1. EuIr4In2Ge4 in I-42m, at 600 K: r2SCAN lattice thermal conductivity (a) 1.8 W/(m K), lattice thermal conductivity (b) 1.8 W/(m K), lattice thermal conductivity (c) 1.8 W/(m K)